crystal; space group; theory; result
GaNi₂Co; P4/mmm; vdW-DF-C09; magnetic moment per atom 0.45 μB/atom
AgLiSc₂S₄; Ima2; DFT (PBEsol); E_f -1.49 eV/atom